Calculated properties

[DFT (r2SCAN)] LiMg2AlS4 in I-4: net magnetic moment μ = 0.0 μB per atom
[r2SCAN+rVV10] tetragonal Bi2BrLiSr in I4/mmm: net magnetic moment μ = 0.0 μB per atom
[hybrid DFT (HSE06)] Li2SrNb2O7 in I4/mmm: net magnetic moment μ = 0.0 μB per atom
[DFT (r2SCAN)] tetragonal NiSiZr4 in P4/mcc: net magnetic moment μ = 0.1 μB per atom
[DFT-PBEsol] hexagonal PoTh in P-6m2: net magnetic moment μ = 0.0 μB per atom
[DFT (r2SCAN)] rhombohedral Ag2Be15Ca2 in R-3m: net magnetic moment μ = 0.0 μB per atom
[DFT (r2SCAN)] tetragonal Nb4Te4V in I4/m: net magnetic moment μ = 0.0 μB per atom
[DFT (r2SCAN)] monoclinic AsCd2FO4 in C2/c: net magnetic moment μ = 0.0 μB per atom
[DFT (r2SCAN)] antifluorite ORb2: net magnetic moment μ = 0.0 μB per atom
[r2SCAN+rVV10] Pb2SICl in Pnma: net magnetic moment μ = 0.0 μB per atom
[DFT (r2SCAN)] monoclinic GdP5 in P21/m: net magnetic moment μ = 0.0 μB per atom
[r2SCAN+rVV10] RaB2S4 in I422: net magnetic moment μ = 0.0 μB per atom
[DFT (r2SCAN)] monoclinic NaP2SbSe6 in P21: net magnetic moment μ = 0.0 μB per atom
[r2SCAN+rVV10] CaBiS2I in C2/m: net magnetic moment μ = 0.0 μB per atom
[DFT (r2SCAN)] scheelite-type MoO4Sr: net magnetic moment μ = 0.0 μB per atom
[DFT (r2SCAN)] hexagonal Hg2La in P6/mmm: net magnetic moment μ = 0.1 μB per atom
[DFT (r2SCAN)] hexagonal AuSbSn in P63/mmc: net magnetic moment μ = 0.0 μB per atom
[r2SCAN+rVV10] hexagonal H5La2 in P63/mmc: net magnetic moment μ = 0.0 μB per atom
[DFT (r2SCAN)] cubic PoTl in Fm-3m: net magnetic moment μ = 0.0 μB per atom
[DFT (r2SCAN)] triclinic F4HgIn in P-1: net magnetic moment μ = 0.0 μB per atom
[DFT (r2SCAN)] alpha-ErLiO2 (remark: 4f moments left out): net magnetic moment μ = 0.0 μB per atom
[DFT (r2SCAN)] tetragonal AsMgPd5 in P4/mmm: net magnetic moment μ = 0.0 μB per atom
[DFT-PBEsol] orthorhombic GeK2O3 in Cmc21: net magnetic moment μ = 0.0 μB per atom
[hybrid DFT (HSE06)] Sr2AlSbO6 in P4/mmm: net magnetic moment μ = 0.0 μB per atom